Pd$_{2}$MnO$_{6}$ [P-31m] / HSE06 hybrid DFT / computed band gap 2.36 eV
(1 0 0) Sn$_{2}$Ru$_{2}$Mg surface [P4/mbm], 11.2 Å thick film / r2SCAN+SOC / WF 4.41 eV
AlV$_{6}$Ge [Pm-3], substitutional As impurity at the Ge site (As$_{\mathrm{Ge}}$), 1 in every 4 substituted / BEEF-vdW (remark: doubtful: it includes the strain energy of another functional's geometry) / substitutional energy -0.44 eV
(0 1 0) ZrSrSe$_{3}$ surface [Pnma], 5.9 Å thick film / r2SCAN meta-GGA / ionization potential 6.09 eV